formula, symmetry, case, theory, result
Hg3ZnSeSTe2, P3m1, 1 + 1 superlattice, WC, formation enthalpy -0.23 eV atom⁻¹
Ca2HfTiSb4, P21/m, 2 + 2 superlattice, r²SCAN, V/N 27.3 Å³ per atom